Simulation summary

| Formula | Space group | Case | Method | Remark | out-of-plane (c-axis) ρλ product [10⁻¹⁶ Ω m²] |
|---|---|---|---|---|---|
| BaZn₂SiSn | I4mm | - | GGA-PBEsol | - | 37.50 |
| Sn₄PtPd | P4/mmm | - | r²SCAN | - | 13.39 |
| NiIrSb | P4/nmm | - | r²SCAN | - | 42.42 |
| BaSi₂ | P6₃/mmc | in the unit cell of SrSi₂ | r²SCAN | - | 24.69 |
| MgAgSr₂ | P4/mmm | in the unit cell of Sr₂AgZn | GGA-PBEsol | - | 11.96 |
| Cu₂AgPd₃ | P3̄m1 | - | r²SCAN | - | 13.49 |
| GaTiZr₄ | P4/mmm | - | r²SCAN | - | 26.10 |
| Al₂TiSi₂ | P3̄m1 | - | r²SCAN | doubtful | 85.88 |
| La3Sb2Te | P-3m1 | on the lattice of Y3Sb2Te | r²SCAN | - | 24.73 |
| MoTaN | P4/nmm | - | GGA-PBEsol | - | 69.20 |
| Cu₂MgSrSi₂ | P3̄m1 | - | r²SCAN | - | 17.67 |
| BaSr2Zn | P4mm | - | r²SCAN | - | 23.94 |